CaAlSi(110) surface [I41md], thickness t = 13.4 Å; DFT-r2SCAN; density of states within about 0.2 eV of the Fermi energy 0.345 states/eV per atom